DFT results

Compound	Symmetry	System	Method	Remark	Highest stable charge [e]	Lowest stable charge [e]
zinc-blende CdS	F-43m	I_S	HSE06	a further charge may be stable; this method missed its lab check	1	0.00